Task: estimate the DD-r²SCANH with spin-orbit coupling result for NaLaZr2O6 (Imm2).
Answer: theoretical band-gap energy 6.20 eV

Task: estimate the rev-vdW-DF2 result for GeAs3Se6 (R3).
Answer: theoretical band-gap energy 0.00 eV